Relaxed structures from a DFT study of Al(iPr-amd)(CH3) adsorbed on Al-terminated NiAl(100)

They can include metastable forms and reference structures, such as a clean host or a free molecule. Learned potentials proposed many of the starting structures, and made any amorphous part.

A slab (Al73C9H20N2Ni54), relaxed in rev-vdW-DF2 with the first 72 atoms held:
158
Lattice="12.2214 0 0 0 12.2214 0 0 0 27.5" pbc="T T F"
Al 2.037 0 6
Al 6.111 0 6
Al 10.184 0 6
Al 0 2.037 6
Al 4.074 2.037 6
Al 8.148 2.037 6
Al 2.037 4.074 6
Al 6.111 4.074 6
Al 10.184 4.074 6
Al 0 6.111 6
Al 4.074 6.111 6
Al 8.148 6.111 6
Al 2.037 8.148 6
Al 6.111 8.148 6
Al 10.184 8.148 6
Al 0 10.184 6
Al 4.074 10.184 6
Al 8.148 10.184 6
Ni 0 0 7.44
Ni 4.074 0 7.44
Ni 8.148 0 7.44
Ni 2.037 2.037 7.44
Ni 6.111 2.037 7.44
Ni 10.184 2.037 7.44
Ni 0 4.074 7.44
Ni 4.074 4.074 7.44
Ni 8.148 4.074 7.44
Ni 2.037 6.111 7.44
Ni 6.111 6.111 7.44
Ni 10.184 6.111 7.44
Ni 0 8.148 7.44
Ni 4.074 8.148 7.44
Ni 8.148 8.148 7.44
Ni 2.037 10.184 7.44
Ni 6.111 10.184 7.44
Ni 10.184 10.184 7.44
Al 2.037 0 8.881
Al 6.111 0 8.881
Al 10.184 0 8.881
Al 0 2.037 8.881
Al 4.074 2.037 8.881
Al 8.148 2.037 8.881
Al 2.037 4.074 8.881
Al 6.111 4.074 8.881
Al 10.184 4.074 8.881
Al 0 6.111 8.881
Al 4.074 6.111 8.881
Al 8.148 6.111 8.881
Al 2.037 8.148 8.881
Al 6.111 8.148 8.881
Al 10.184 8.148 8.881
Al 0 10.184 8.881
Al 4.074 10.184 8.881
Al 8.148 10.184 8.881
Ni 0 0 10.321
Ni 4.074 0 10.321
Ni 8.148 0 10.321
Ni 2.037 2.037 10.321
Ni 6.111 2.037 10.321
Ni 10.184 2.037 10.321
Ni 0 4.074 10.321
Ni 4.074 4.074 10.321
Ni 8.148 4.074 10.321
Ni 2.037 6.111 10.321
Ni 6.111 6.111 10.321
Ni 10.184 6.111 10.321
Ni 0 8.148 10.321
Ni 4.074 8.148 10.321
Ni 8.148 8.148 10.321
Ni 2.037 10.184 10.321
Ni 6.111 10.184 10.321
Ni 10.184 10.184 10.321
Al 2.031 4.08 11.749
Al 2.031 8.141 11.749
Al 2.057 0.001 11.768
Al 6.104 0 11.785
Al 10.189 0 11.787
Al 4.087 2.034 11.777
Al 8.142 2.05 11.784
Al 12.21 2.047 11.769
Al 6.125 4.065 11.779
Al 10.17 4.071 11.784
Al 0.003 6.11 11.76
Al 4.071 6.112 11.758
Al 8.146 6.11 11.806
Al 6.124 8.155 11.775
Al 10.17 8.151 11.785
Al 4.087 10.188 11.777
Al 8.143 10.171 11.784
Al 12.21 10.173 11.768
Ni 2.036 2.063 13.218
Ni 0.039 4.097 13.217
Ni 4.028 4.099 13.179
Ni 6.094 6.108 13.233
Ni 10.208 6.113 13.206
Ni 0.035 8.124 13.216
Ni 4.025 8.124 13.188
Ni 2.034 10.159 13.212
Ni 0.046 12.219 13.182
Ni 8.15 12.22 13.207
Ni 4.072 0.006 13.283
Ni 6.156 2.006 13.3
Ni 10.129 2.04 13.27
Ni 2.029 6.111 13.26
Ni 6.159 10.214 13.3
Ni 10.132 10.18 13.267
Ni 8.142 3.998 13.411
Ni 8.146 8.22 13.41
Al 6.037 8.145 14.548
Al 2.024 -0.001 14.627
Al 0.002 2.045 14.596
Al 4.06 2.073 14.599
Al 2.045 4.072 14.637
Al 6.035 4.073 14.565
Al 10.244 4.082 14.599
Al 4.063 6.109 14.638
Al 8.164 6.109 14.614
Al 12.214 6.111 14.646
Al 10.243 8.142 14.612
Al 2.042 8.153 14.638
Al 0.004 10.173 14.597
Al 4.057 10.158 14.592
Al 10.327 12.22 14.628
Al 6.069 12.22 14.685
Al 8.14 1.914 14.789
Al 8.142 10.306 14.79
C 6.89 0.004 16.581
N 7.859 1.235 16.66
N 7.842 10.979 16.667
H 6.669 3.909 17.026
H 6.718 8.233 16.981
Al 9.381 12.204 16.957
H 8.987 3.836 17.104
H 9.049 8.479 17.14
H 5.536 9.502 17.383
H 5.136 0.855 17.499
H 5.204 11.336 17.596
C 5.823 0.017 17.665
H 5.58 2.669 17.686
C 6.479 9.042 17.698
C 7.751 2.192 17.82
H 9.945 2.49 17.762
C 6.553 3.149 17.822
C 7.66 10.015 17.809
C 9.014 3.06 17.887
C 8.925 9.172 17.99
H 9.838 9.773 18.077
H 6.203 0.088 18.7
H 7.707 1.585 18.742
H 6.311 8.551 18.671
H 7.521 10.617 18.724
H 6.532 3.699 18.776
H 10.991 11.479 18.843
C 10.146 12.184 18.793
H 9.063 3.577 18.858
H 8.837 8.558 18.899
H 10.546 0.942 19.092
H 9.421 11.878 19.567

A slab (Al73C9H20N2Ni54), relaxed in rev-vdW-DF2 with the first 72 atoms held:
158
Lattice="12.2214 0 0 0 12.2214 0 0 0 27.5" pbc="T T F"
Al 2.037 0 6
Al 6.111 0 6
Al 10.184 0 6
Al 0 2.037 6
Al 4.074 2.037 6
Al 8.148 2.037 6
Al 2.037 4.074 6
Al 6.111 4.074 6
Al 10.184 4.074 6
Al 0 6.111 6
Al 4.074 6.111 6
Al 8.148 6.111 6
Al 2.037 8.148 6
Al 6.111 8.148 6
Al 10.184 8.148 6
Al 0 10.184 6
Al 4.074 10.184 6
Al 8.148 10.184 6
Ni 0 0 7.44
Ni 4.074 0 7.44
Ni 8.148 0 7.44
Ni 2.037 2.037 7.44
Ni 6.111 2.037 7.44
Ni 10.184 2.037 7.44
Ni 0 4.074 7.44
Ni 4.074 4.074 7.44
Ni 8.148 4.074 7.44
Ni 2.037 6.111 7.44
Ni 6.111 6.111 7.44
Ni 10.184 6.111 7.44
Ni 0 8.148 7.44
Ni 4.074 8.148 7.44
Ni 8.148 8.148 7.44
Ni 2.037 10.184 7.44
Ni 6.111 10.184 7.44
Ni 10.184 10.184 7.44
Al 2.037 0 8.881
Al 6.111 0 8.881
Al 10.184 0 8.881
Al 0 2.037 8.881
Al 4.074 2.037 8.881
Al 8.148 2.037 8.881
Al 2.037 4.074 8.881
Al 6.111 4.074 8.881
Al 10.184 4.074 8.881
Al 0 6.111 8.881
Al 4.074 6.111 8.881
Al 8.148 6.111 8.881
Al 2.037 8.148 8.881
Al 6.111 8.148 8.881
Al 10.184 8.148 8.881
Al 0 10.184 8.881
Al 4.074 10.184 8.881
Al 8.148 10.184 8.881
Ni 0 0 10.321
Ni 4.074 0 10.321
Ni 8.148 0 10.321
Ni 2.037 2.037 10.321
Ni 6.111 2.037 10.321
Ni 10.184 2.037 10.321
Ni 0 4.074 10.321
Ni 4.074 4.074 10.321
Ni 8.148 4.074 10.321
Ni 2.037 6.111 10.321
Ni 6.111 6.111 10.321
Ni 10.184 6.111 10.321
Ni 0 8.148 10.321
Ni 4.074 8.148 10.321
Ni 8.148 8.148 10.321
Ni 2.037 10.184 10.321
Ni 6.111 10.184 10.321
Ni 10.184 10.184 10.321
Al 12.214 2.03 11.749
Al 12.218 10.19 11.749
Al 2.028 0.002 11.753
Al 10.182 0.001 11.764
Al 4.086 2.043 11.778
Al 8.13 2.036 11.787
Al 2.05 4.079 11.778
Al 6.107 4.059 11.782
Al 10.171 4.065 11.768
Al 0.022 6.114 11.772
Al 4.068 6.111 11.782
Al 8.156 6.11 11.784
Al 2.053 8.143 11.778
Al 6.107 8.162 11.782
Al 10.177 8.157 11.771
Al 4.094 10.173 11.791
Al 8.132 10.184 11.786
Al 6.108 12.22 11.804
Ni 1.984 2.008 13.192
Ni 10.214 2.019 13.212
Ni 12.213 4.049 13.209
Ni 6.119 6.109 13.196
Ni 10.231 6.11 13.19
Ni 0.009 8.176 13.239
Ni 2.005 10.209 13.163
Ni 10.228 10.206 13.205
Ni 4.043 12.209 13.213
Ni 8.155 12.219 13.23
Ni 12.211 0.005 13.265
Ni 4.124 4.092 13.295
Ni 8.095 4.063 13.266
Ni 2.041 6.124 13.299
Ni 4.131 8.131 13.297
Ni 8.089 8.154 13.262
Ni 6.108 2.11 13.411
Ni 6.105 10.106 13.42
Al 6.096 0.001 14.604
Al 10.174 -0.001 14.642
Al 3.999 2.026 14.56
Al 8.204 2.032 14.616
Al 12.218 2.046 14.637
Al 2.022 4.041 14.581
Al 10.183 4.066 14.602
Al 4.064 6.109 14.641
Al 8.27 6.111 14.609
Al 12.212 6.106 14.628
Al 2.045 8.199 14.605
Al 10.184 8.159 14.597
Al 0.013 10.189 14.628
Al 3.997 10.189 14.633
Al 8.22 10.181 14.604
Al 2.029 12.21 14.636
Al 6.103 4.185 14.801
Al 6.102 8.014 14.814
C 4.839 6.087 16.555
N 5.804 4.87 16.674
N 5.784 7.323 16.718
H 6.295 10.075 16.754
Al 7.335 6.13 16.943
H 4.606 2.219 17.078
H 2.858 5.391 17.087
H 7.003 2.386 17.176
C 3.632 6.065 17.491
H 3.169 7.063 17.511
H 3.502 3.509 17.614
H 4.435 8.708 17.585
C 6.413 9.517 17.694
C 4.453 3.013 17.833
C 5.456 8.329 17.785
H 7.462 9.187 17.777
C 5.66 3.955 17.859
C 6.922 3.103 18.011
H 7.844 3.698 18.042
H 9.278 5.514 18.501
H 3.816 5.756 18.53
H 6.215 10.219 18.518
C 8.38 6.141 18.625
H 4.36 2.506 18.807
H 5.579 4.596 18.759
H 8.741 7.164 18.828
H 6.867 2.517 18.941
C 5.525 7.808 19.232
H 5.119 6.802 19.365
H 7.842 5.793 19.521
H 6.562 7.801 19.592
H 4.95 8.486 19.881

A slab (Al73C9H20N2Ni54), relaxed in rev-vdW-DF2 with the first 72 atoms held:
158
Lattice="12.2214 0 0 0 12.2214 0 0 0 27.5" pbc="T T F"
Al 2.037 0 6
Al 6.111 0 6
Al 10.184 0 6
Al 0 2.037 6
Al 4.074 2.037 6
Al 8.148 2.037 6
Al 2.037 4.074 6
Al 6.111 4.074 6
Al 10.184 4.074 6
Al 0 6.111 6
Al 4.074 6.111 6
Al 8.148 6.111 6
Al 2.037 8.148 6
Al 6.111 8.148 6
Al 10.184 8.148 6
Al 0 10.184 6
Al 4.074 10.184 6
Al 8.148 10.184 6
Ni 0 0 7.44
Ni 4.074 0 7.44
Ni 8.148 0 7.44
Ni 2.037 2.037 7.44
Ni 6.111 2.037 7.44
Ni 10.184 2.037 7.44
Ni 0 4.074 7.44
Ni 4.074 4.074 7.44
Ni 8.148 4.074 7.44
Ni 2.037 6.111 7.44
Ni 6.111 6.111 7.44
Ni 10.184 6.111 7.44
Ni 0 8.148 7.44
Ni 4.074 8.148 7.44
Ni 8.148 8.148 7.44
Ni 2.037 10.184 7.44
Ni 6.111 10.184 7.44
Ni 10.184 10.184 7.44
Al 2.037 0 8.881
Al 6.111 0 8.881
Al 10.184 0 8.881
Al 0 2.037 8.881
Al 4.074 2.037 8.881
Al 8.148 2.037 8.881
Al 2.037 4.074 8.881
Al 6.111 4.074 8.881
Al 10.184 4.074 8.881
Al 0 6.111 8.881
Al 4.074 6.111 8.881
Al 8.148 6.111 8.881
Al 2.037 8.148 8.881
Al 6.111 8.148 8.881
Al 10.184 8.148 8.881
Al 0 10.184 8.881
Al 4.074 10.184 8.881
Al 8.148 10.184 8.881
Ni 0 0 10.321
Ni 4.074 0 10.321
Ni 8.148 0 10.321
Ni 2.037 2.037 10.321
Ni 6.111 2.037 10.321
Ni 10.184 2.037 10.321
Ni 0 4.074 10.321
Ni 4.074 4.074 10.321
Ni 8.148 4.074 10.321
Ni 2.037 6.111 10.321
Ni 6.111 6.111 10.321
Ni 10.184 6.111 10.321
Ni 0 8.148 10.321
Ni 4.074 8.148 10.321
Ni 8.148 8.148 10.321
Ni 2.037 10.184 10.321
Ni 6.111 10.184 10.321
Ni 10.184 10.184 10.321
Al 2.03 0.002 11.747
Al 0.002 2.024 11.747
Al 10.19 12.214 11.748
Al 6.111 0.018 11.775
Al 4.078 2.053 11.777
Al 8.142 2.051 11.777
Al 2.045 4.093 11.79
Al 6.112 4.067 11.781
Al 10.172 4.091 11.79
Al -0.001 6.107 11.803
Al 4.06 6.109 11.78
Al 8.166 6.107 11.783
Al 2.035 8.133 11.783
Al 10.183 8.129 11.79
Al 6.113 8.157 11.786
Al 4.067 10.177 11.769
Al 8.154 10.172 11.773
Al 12.219 10.179 11.765
Ni 4.045 0.005 13.222
Ni 2.007 2.005 13.184
Ni 10.215 1.995 13.164
Ni 12.216 4.029 13.194
Ni 6.119 6.122 13.186
Ni 12.218 8.142 13.248
Ni 2.017 10.236 13.192
Ni 6.108 10.22 13.204
Ni 10.199 10.219 13.203
Ni 8.173 12.219 13.231
Ni 6.113 2.039 13.302
Ni 4.082 4.128 13.287
Ni 8.134 4.131 13.304
Ni 4.072 8.1 13.26
Ni 8.148 8.087 13.279
Ni 0.002 12.213 13.269
Ni 2.122 6.115 13.42
Ni 10.104 6.103 13.425
Al 2.039 0.008 14.631
Al 10.184 0.004 14.628
Al 4.029 2.041 14.592
Al 8.2 2.035 14.588
Al 12.216 2.034 14.637
Al 2.022 4.01 14.621
Al 10.194 3.989 14.625
Al 6.103 4.066 14.623
Al 0.006 6.069 14.594
Al 2.041 8.234 14.581
Al 10.18 8.215 14.611
Al 6.105 8.263 14.636
Al 4.058 10.19 14.6
Al 8.158 10.181 14.606
Al 12.219 10.176 14.638
Al 6.107 12.214 14.625
Al 4.22 6.105 14.789
Al 8.008 6.1 14.824
C 6.102 4.816 16.548
N 4.865 5.747 16.712
N 7.307 5.79 16.72
H 10.087 6.161 16.744
H 2.46 6.918 16.694
Al 6.05 7.304 16.985
H 6.965 2.906 17.051
H 3.191 4.546 17.236
H 5.224 2.996 17.298
C 6.16 3.566 17.421
H 8.614 4.418 17.67
C 3.741 5.416 17.656
C 9.533 6.355 17.673
C 2.79 6.614 17.7
H 9.254 7.423 17.698
C 8.298 5.469 17.809
H 3.271 7.48 18.182
H 1.882 6.36 18.267
H 5.199 9.212 18.445
H 6.339 3.707 18.493
H 10.221 6.168 18.512
C 5.959 8.43 18.607
H 6.919 8.957 18.745
C 4.098 5.091 19.113
H 4.6 4.13 19.247
C 7.777 5.655 19.244
H 6.759 5.291 19.401
H 7.8 6.716 19.528
H 4.712 5.888 19.556
H 5.722 7.915 19.55
H 3.16 5.045 19.688
H 8.438 5.11 19.936
